Calculated properties

When gaseous MoI3 (name: molybdenum triiodide) is calculated with PBE0-D3(BJ)//ωB97X-D3(BJ) (remark: not checked against measurements), the vertical ionisation energy (VIE) is 8.21 eV, the adiabatic ionization energy is 8.22 eV and the EA_ad is 2.94 eV.

When a C atom (bonded to H, 2 C and Zr; one of 5 alike) of intact adsorbed ZrCp(NMe2)3 on pristine CoSi₂(111) terminated by a complete Si–Co–Si triple layer (coverage = 0.91/nm2) is calculated with r2SCAN+rVV10, the length of the C–H bond is 1.07 Å, the minimum C–C bond length is 1.40 Å, the maximum C–C bond length is 1.41 Å, the length of the C–Zr bond is 2.65 Å and the vertical offset Δz from the highest non-H atom of the pre-adsorption surface is 4.6 Å.

We ran transition-state theory on rev-vdW-DF2//r2SCAN+rVV10 on the reaction Ru(EtCp)2 → C14H17Ru* + H* (by C-H scission; Ru(EtCp)2 = bis(ethylcyclopentadienyl)ruthenium) at a full inhibitor layer of HCOOH (bound by HCOOH → CHO2* + ½ H2; 6.7 per nm²), less one molecule per cell, on bare Cu(111) surface (supercell area 1.48 nm², p_gas = 10 Pa) (remark: not checked against measurements; an unconfirmed saddle; assumes that the H is carried off; with estimated vibrations) and found that its base-10 logarithm of the per-site net rate in s⁻¹ at 150 °C, assuming no competing reactions is -11.7, its base-10 logarithm of the per-site net rate in s⁻¹ at 250 °C, assuming no competing reactions is -9.6 and its base-10 logarithm of the per-site net rate in s⁻¹ at 350 °C, assuming no competing reactions is -8.1.

We ran r2SCAN+rVV10 on a free-standing (110) slab of monoclinic (P21/c) Hf₀.₅Zr₀.₅O₂ with 8 cation layers (alternating planes of hafnium and zirconium, uptake of 5 H₂O per 38 Å² cell on each face) (remark: not checked against measurements; some molecules are loosely bound and turn easily; sensitive to the arrangement of H) and found that its avg. O bond length (O CN = 3, higher-E_vac side) is 2.09 Å, its mean Bader charge q_B of oxygen with 3 cation neighbours at the face where the vacuum level is higher is -1.30 e, its mean bond distance of OH attached to 1 cation on the side with the higher vacuum level is 2.10 Å, its mean QTAIM charge of OH bonded to 1 cation at the surface with the higher vacuum energy level is -0.69 e, its avg. bond length of OH bound to 2 cations (higher-E_vac face) is 2.14 Å and its mean Bader charge on OH coordinated to 2 cations on the higher-vacuum-level side is -0.68 e.

We ran r2SCAN meta-GGA on the Σ9 (111)/(-1-15)[1-10] asymmetric tilt grain boundary in fcc Ag (remark: may depend on the cell's size) and found that its largest interstitial void radius, measured to the nearest nucleus is 2.18 Å.

We ran ωB97M-V//ωB97X-D3(BJ) on the ZrCl₃⁺ + I + 2e⁻ channel in electron ionization of gaseous ZrCl₃I (remark: not checked against measurements) and found that its thermochemical onset at 0 K is 11.13 eV.

We ran HSE06 on r2SCAN+rVV10 geometries on antipolar orthorhombic (Pbca) HfO2 with Mg on 3.12% of the cation sites and compensating vacancies on 1.56% of the O sites (clamped to the polar phase's (111) plane at -3% biaxial strain, in its own lowest orientation, one quasi-random Hf31MgO63 cell) (remark: not checked against measurements) and found that its highest occupied electronic level measured from that of the polar Pca2_1 film, with energies lined up at the anions is -0.07 eV and its conduction band minimum relative to that of the polar Pca21 film (aligned at the anions) is 0.06 eV.

When gaseous AsOI2 (name: diiodooxoarsenic) is calculated with B2GP-PLYP-D3(BJ)//ωB97X-D3(BJ) (remark: not checked against measurements), the vertical ionisation energy (VIE) is 8.95 eV, the adiabatic ionization energy (rearranged cation) is 8.02 eV and the EA_ad is 4.17 eV.